First-principles data

monoclinic WMoS6 [C2/m, #12] / DFT (LDA) (remark: doubtful: it includes the strain energy of another functional's geometry) / mixing enthalpy with respect to Imma MoS3 and Imma WS3: -1.742 meV per atom